DFT results

With PBEsol, we obtain for Mn3Fe3SnGe (P-6m2) a DOS near EF (about ±0.2 eV) of 0.810 states/eV per atom, a spin polarization P close to the Fermi level of 24.34 % and a maximum local spin moment of 1.766 μ_B.

Calculations on trigonal Pb₃GeSn₂ (P3m1) with PBE yield a DOS near EF (about ±0.2 eV) of 0.212 states/eV per atom.